Compound	Case	Method	Remark	Result
amorphous SiO$_2$ with 4.1 OH/nm²	band of the C-H stretch of CH3 bonded to C (one mode per cell) at the reacting site before the step O-H* + O-Hf(NEtMe)3* → (O)2Hf(NEtMe)2* + HNEtMe (earlier: Hf(NEtMe)4 binds at O-H and loses NEtMe as HNEtMe), A$_{cell}$ = 1.5 nm²	r²SCAN+rVV10	one small patch, and a learned potential made the glass	mean length of the stretching bonds 1.094 Å; Cartesian force constant between the bond's two atoms (along the bond) 29.6 eV/Å²
Hf$_{0.5}$Zr$_{0.5}$O$_2$ (polar orthorhombic Pca2₁) doped with Mg on 3.12% of the cation sublattice and charge-balanced by vacancies on 1.56% of O sites	(001) epitaxial film, +3% biaxial strain, alloy modeled by one Zr$_{16}$Hf$_{15}$MgO$_{63}$ SQS	r²SCAN+rVV10	-	effective coordination number of Mg 5.0; mean bond length of Mg 2.082 Å; effective coordination number of Hf 6.4; mean bond length of Hf 2.138 Å; effective coordination number of Zr 6.4; mean bond length of Zr 2.154 Å